DFT results

We ran band alignment (HSE06, as a correction to r2SCAN+rVV10) on the (100) surface of In(SeO4)(OH) (P-1) (against: Si) (remark: about 0.9 eV less on a face of like energy) and found that its hole barrier Φ_h from Si at the HSE06 level is 5.28 eV.